compound; symmetry; system; theory; remark; result
ZnScAl2; F-43m; -; vdW-DF3-opt2; -; density of states within about 0.2 eV of the Fermi level 0.698 states/eV per atom
PdRuAs; F-43m; -; PBEsol+DMFT; -; "largest lasting moment of a d shell in the paramagnet 0.129 μB; largest instantaneous moment of a d shell 1.509 μB; mass enhancement of the quasiparticles 1.183"
CaBaPF; P4/nmm; -; SevenNet-l3i5+D3(BJ) (machine-learned potential); -; volume 25.4 Å³/atom
HfTe; I4_1md; -; DFT-r2SCAN; -; "density 10.81 g/cm³; mean distance to the nearest neighbour 2.891 Å; lattice constant a 3.789 Å; lattice constant c 13.10 Å; mean distance from the Te site to its 6 nearest neighbours 2.892 Å"
GaAl2BN4; I-4; -; SOGGA; -; "hole mass (harmonic mean over directions) 0.608 m_e; shear modulus (Hill average) 142.6 GPa; Young's modulus (Hill average) 355.5 GPa; elastic constant C11 358.1 GPa; elastic constant C12 165.8 GPa"
InCl; Cmcm; ε_biax = -0.75% in the (001) plane; LMBJ; -; calculated band gap 1.50 eV
CrHf2N; R-3m; -; HSE03; without LO-TO splitting; top optical phonon 524 cm-1
ScMg2Ge; P4/mmm; -; DFT-PBEsol; without LO-TO splitting; top optical phonon 311 cm-1
TaRbSe2; P-6m2; -; RPA@r²SCAN; -; energy of formation -1.05 eV/atom
Ga3CuSr; I4mm; -; DFT-HSE06; without LO-TO splitting; top optical phonon 189 cm-1
SnCuY3S7; P6_3; ε_biax = +3% in the (0001) plane; HSE12s; -; calculated band gap 2.96 eV
PbAs2Te4; R-3m; -; rVV10; without LO-TO splitting; top optical phonon 173 cm-1